Calculated properties

rhombohedral WLa₆O₁₂ in R-3, no. 148, Wᵢ defect / HSE06 hybrid DFT (remark: further charges may be stable) / (+/0) thermodynamic transition level below the conduction band edge: 0.74 eV
Sc2IrZn in P4/mmm, 193Ir Mössbauer spectrum / r2SCAN meta-GGA / quadrupole splitting (QS) at the Ir site: -1.07 mm/s / EFG tensor eigenvalue V_zz for Ir: -6.92 ×10²¹ V/m² / η_Q(Ir): 0.00
cubic GaNi₂Mg₃ in Fd-3m, no. 227 / r2SCAN meta-GGA / energy of the lowest plasmon mode: 13.65 eV
Ba4PtAu2 in C2/m / r2SCAN meta-GGA / EFG tensor eigenvalue V_zz for Pt: -5.07 ×10²¹ V/m² / η_Q(Pt): 0.61 / EFG tensor eigenvalue V_zz for Au: -0.96 ×10²¹ V/m² / η_Q(Au): 0.05 / magnitude of the Au quadrupole coupling constant: 12.7 MHz / highest ν_NQR(Au): 6.34 MHz